Simulation summary

r²SCAN + defect scattering theory run on Al5 W1 in P6_322 (remark: not checked against measurements; this defect holds the excess only above a site fraction of about 3e-12 at 400 °C; only the initial slope, as a whole at.% may add far less) finished: Δρ_0 per at.% excess W, W_Al(2b) antisite-compensated, dilute limit = 53.5 μΩ·cm
r²SCAN + defect scattering theory run on W5Si3 in I4/mcm (remark: not checked against measurements; spin-orbit coupling would change it) finished: Δρ₀ per at% excess W, with W substituting on the 8h Si sublattice, dilute limit = 55.2 μΩ·cm, residual resistivity per at.% of excess Si, dilute limit, with W vacancies on the 4b W site = 126 μΩ·cm
PBEsol + defect scattering theory run on WSi2 in I4/mmm (remark: not checked against measurements; this defect holds the excess only above a site fraction of about 2e-05 at 400 °C; only the initial slope, as a whole at.% may add far less; may not be converged with the cell's size; spin-orbit coupling would change it) finished: residual resistivity per at.% excess W in the dilute limit, with W_Si antisite defects = 55.6 μΩ·cm